Computed values

Crystal	Symmetry	System	Theory	Remark	Result
La$_{3}$Sn$_{4}$Ge$_{2}$	C2/m	fixed La$_{3}$Al$_{4}$Ge$_{2}$ cell	HSEsol	-	density of states within about 0.2 eV of the Fermi level 0.500 states/eV per atom
CrCo$_{5}$	P4/mmm	-	PBEsol+DMFT	-	largest lasting moment of a d shell in the paramagnet 0.641 μB; largest instantaneous moment of a d shell 2.021 μB; mass enhancement of the quasiparticles 1.873
CaAg2SnS4	I-42m	-	HSE06	-	electron effective mass 0.27 electron masses
TaSnS$_{2}$Se$_{2}$	P$\bar{3}$m1	-	mBEEF	-	density of states within about 0.2 eV of the Fermi level 0.373 states/eV per atom
YPo	P6$_{3}$/mmc	-	PBEsol	-	calculated band gap 0.00 eV
Cu3AsS4	P-43m	-2.4% biaxial strain in the (001) plane, other dimensions held	r²SCAN	-	mean distance to the nearest neighbour 2.236 Å; shortest distance from As to its first shell of neighbours 2.257 Å; longest distance from As to its first shell of neighbours 2.257 Å
WCoNi6	P4/mmm	-	PBEsol	without LO-TO splitting	highest zone-center phonon 273 cm⁻¹
Fe$_{2}$Pt$_{3}$Pd$_{7}$	C2/m	-	PBEsol+DMFT	-	largest lasting moment of a d shell in the paramagnet 2.978 μB; largest instantaneous moment of a d shell 3.099 μB
Ni$_{5}$Ag$_{3}$	Fmmm	uniaxial strain ∥ [100]: -3.6%, transverse dimensions constant	PBEsol	-	density of states within about 0.2 eV of the Fermi level 1.353 states/eV per atom; spin polarisation near the Fermi level -62.50 %; largest spin moment on one atom 0.459 μB; energy relative to the unstrained cell 16.76 meV/atom; uniaxial stress, positive in tension -12.48 GPa
NbZn$_{2}$Al	P4/mmm	-	PBEsol	-	lattice constant a 3.875 Å; lattice constant c 3.947 Å; density 7.023 g/cm³; mean distance to the nearest neighbour 2.740 Å
PtO$_{2}$	Pa$\bar{3}$	under biaxial strain of +2.4% in the (111) plane, other dimensions fixed	PBEsol	-	energy relative to the unstrained cell 20.13 meV/atom; mean in-plane stress, positive in tension 13.31 GPa
ordered Cs$_{2}$Rb$_{2}$Zn$_{0.5}$Hg$_{0.5}$Bi$_{2}$	C2/m	P = 1.5 GPa	MACE-MPA-0+D3(BJ) (machine-learned potential)	-	volume 46.0 Å³ per atom